[MACE-MPA-0 (machine-learned potential)] ordered In₀.₇₅Ga₀.₂₅P₀.₂₅As₀.₇₅ in R3m: cell volume per atom = 27.6 A^3/atom
[DFT (PBEsol)] MnRh₂Al₃ in P4/mmm, biaxial ε∥ = +1%, (110) plane: magnetic moment = 0.28 μ_B/atom
[DFT-LDA] L12 ZrPt₃ in Pm3̄m: density of states within about 0.4 eV of the Fermi energy = 0.269 states/eV per atom
[HSE06 hybrid DFT] BaCuZnIn in R3m: density of states within about 0.2 eV of the Fermi energy = 0.382 states/eV per atom, avg. Fermi velocity vF = 5.990 10⁵ m/s
[AM05] ZnPbF6 in R-3, +3% uniaxial strain along [1-100]: E_strained − E_unstrained = 0.948 meV per atom, uniaxial stress (+ tensile, − compressive) = 0.844 GPa
[r2SCAN meta-GGA] CuGeSiP₃ in Cm: ΔHf = -0.20 eV/atom
[BEEF-vdW] Zr₂Hf₂CoIrSi₄ in C222: cell volume per atom = 17.1 A^3/atom
[DFT (PBEsol)] AuInS₂ in P4̄m2: ΔHf = -0.28 eV/atom